First-principles data

We ran r²SCAN on NiVO4 [C2/m, No. 12] and found that its density is 4.39 g/cm³, its energy above competing phases is 60 meV/atom and its cohesive energy is 5.30 eV/atom.
We ran r2SCAN+U on In2V2O7 [Fd-3m, No. 227] and found that its density is 6.18 g/cm³ and its energy above competing phases is 69 meV/atom.
We ran r2SCAN+U on Cu3MgV4O14 [P1, No. 1] and found that its density is 3.63 g/cm³ and its energy above competing phases is 3 meV/atom.
When Ag4TeSe5 [I4/m] is calculated with r2SCAN+rVV10, the density is 7.38 g/cm³, the energy above competing phases is 4 meV/atom, the cohesive energy is 2.96 eV/atom and the states at Fermi level is 0.44 per eV per atom.